Computed values

1. rhombohedral NbSc2KO6 (R3, no. 146): DD-PBE0 calculated E_g 5.48 eV